{"compound": "PbHfS3", "space_group": "R3c", "method": "PET-OMat-S (machine-learned potential)", "energy relative to the Pm-3m phase [meV/atom]": -171.1}
{"compound": "intermetallic Au3Cu", "space_group": "No. 59", "method": "LAK", "remark": "doubtful: it includes the strain energy of another functional's geometry", "energy relative to the Pm-3m phase [meV/atom]": 2.69}
{"compound": "cesium lead bromide CsPbBr3", "space_group": "No. 38", "method": "r2SCAN", "remark": "doubtful: it includes the strain energy of another functional's geometry", "energy relative to the Pm-3m phase [meV/atom]": -7.40}
{"compound": "hcp Si", "method": "PET-OMAD-S (machine-learned potential)", "remark": "doubtful: it includes the strain energy of another functional's geometry", "energy relative to the Pm-3m phase [meV/atom]": 133.1}
{"compound": "KTaO3", "space_group": "Cmmm", "method": "MS2", "remark": "doubtful: it includes the strain energy of another functional's geometry", "energy relative to the Pm-3m phase [meV/atom]": 34.87}
{"compound": "lanthanum antimonide LaSb", "space_group": "No. 194", "method": "PET-OMat-S (machine-learned potential)", "energy relative to the Pm-3m phase [meV/atom]": -19.72}